## InN$_2$Sc (Pmm2), neutral indium vacancy (site 3 of 3), 24-atom cell, chemical potentials of the pure elements
DFT-PBEsol results
formation energy: 4.7 eV

## Br$_3$ClTi (C2)
r2SCAN+D3(BJ) results
remark: doubtful: the result may have an error that comes from the set-up or the analysis
CBM effective mass: 4.47 m_e

## GaInPSb (Cm)
DFT-PBEsol results
density: 5.216 g/cm³
mean NN distance: 2.504 angstrom
cell length a: 21.93 angstrom
b: 4.201 angstrom
unit cell dimension c: 6.992 angstrom
β (conventional cell): 90.00 °

## B$_2$Ga$_3$InP$_6$ (P3m1), aluminum at the gallium position (site 2 of 3), 1 of 9 replaced
DFT-PBEsol results
cell length a: 3.655 angstrom
unit cell dimension c: 18.57 angstrom
average distance from the dopant site to its 4 nearest neighbors: 2.309 angstrom
change in average atomic volume: 0.145 %

## chalcopyrite GeP$_2$Zn, (110) surface plane, slab thickness = 3.8 Å
DFT (LDA) results
VBM depth below vacuum: 5.7 eV

## GeLiSi (R3m)
DFT-PBE results
density of states within about 0.2 eV of the Fermi energy: 0.290 states/eV per atom
Fermi-surface average of v$_F$: 7.488 10⁵ m/s

## AgAu, (11$\bar{2}$0)-oriented slab, thickness ≈ 9 Å, indexed as {110} in the underlying cubic cell
WC results
calculated band-gap energy: 0.0 eV

## CGeSiSn (R3m), (11$\bar{2}$0) surface plane, slab thickness = 11.2 Å
DFT-PBEsol results
surface energy σ: 1.1 J/m2

## Pb$_5$SSe$_4$ (I4/mmm), (110) surface plane, slab thickness = 12.1 Å
PET-OMat-S (machine-learned potential) results
surface energy σ: 0.1 J/m2

## PdSi$_2$Ti (P2$_1$/m), (010) surface plane, slab thickness = 5.3 Å
DFT (LDA) results
remark: doubtful: it includes the strain energy of another functional's geometry
surface energy σ: 1.8 J/m2

## Al$_3$Cu$_2$Ni (P2/m), iron at the nickel position, 1 of 4 replaced
DFT (r2SCAN) results
remark: doubtful: it includes the strain energy of another functional's geometry
energy of substitution: 1.0 eV

## Nb2Cr2CN (P4mm), Mn substituting for Cr (next to 1 N), 1 in 8
PET-OMat-S (machine-learned potential) results
energy of substitution: 0.1 eV

## alpha-ClCs, (110) surface plane, slab thickness = 17.3 Å
revPBE results
CBM depth below vacuum: 0.9 eV

## In$_2$SeTe (R3m)
DFT (r2SCAN) results
direction-averaged hole mass m$_h$ (harmonic mean): 0.111 m_e

## As$_2$In$_3$Sb (P3m1), neutral antimony vacancy, periodic cell with 24 atoms
DFT-PBEsol results
remark: doubtful: the moment doesn't fit the electron count, so bands are partly filled on this k-mesh
total magnetization of the cell: 0.508 μB
maximum atom-resolved spin moment: 0.048 μB

## sphalerite-type CdSe, aluminum at the cadmium position, 1 of 16 replaced
DFT-PBE results
energy of substitution: 0.2 eV

## S$_2$Se$_2$TeZn$_5$ (I$\bar{4}$m2), (100) surface plane, slab thickness = 8.1 Å
DFT-PBE results
CBM depth below vacuum: 3.8 eV

## O$_2$PbSn (P4/nmm), 2D slab, 2-layer
PBE+D3(BJ) results
mean NN distance: 2.282 angstrom
thickness t measured between outermost atomic centres: 7.557 angstrom
average interlayer spacing: 5.217 angstrom

## CoNiSi$_4$ (C2/m), (100) surface plane, slab thickness = 12.3 Å
DFT-PBEsol results
workfunction: 4.9 eV

## GeMg$_2$O$_6$Sn (R3), neutral tin vacancy, periodic cell with 40 atoms
vdW-DF-cx results
total magnetization of the cell: 4 μB
maximum atom-resolved spin moment: 0.574 μB

## NaO$_2$Sb (C2/c), (001) surface plane, slab thickness = 6.6 Å
DFT-PBEsol results
CBM depth below vacuum: 3.2 eV

## Mo$_2$NbS$_8$W (Pmm2), neutral niobium antisite on the molybdenum site (site 1 of 2), periodic cell with 24 atoms
PBE+D3(BJ) results
remark: doubtful
density of states within about 0.4 eV of the Fermi energy: 0.361 states/eV per atom

## Al$_2$GaInN$_4$ (P$\bar{4}$2m), neutral indium vacancy, 32-atom cell, chemical potentials of the pure elements
PBE+D3(BJ) results
formation energy: 5.9 eV

## LiPd$_2$Sb (Fm$\bar{3}$m), neutral lithium antisite on the antimony site, 32-atom cell, chemical potentials of the pure elements
MACE-MPA-0 (machine-learned potential) results
formation energy: 0.7 eV